w-boron nitride [P63mc], -1% biaxial strain in the (11-20) plane
functional: non-SCC DFTB (tight binding)
theoretical VBM–CBM gap: 8.77 eV
lab value: unstrained BN (phase not stated): band gap = 6.4 eV (300 K, indirect)